[rev-vdW-DF2] adsorbate-free Co(0001) surface, ordered monolayer of the carboxylic acid C12H24O2 (R-COOH → RCOO* + ½ H2, R = undecyl), molecules packed at 3.81 per nm², 1 to a cell (remark: not checked against measurements; uncertain by about 0.2 μB): adsorption-induced change in the spin magnetic moment of the ferromagnetic slab = -0.1 μB per molecule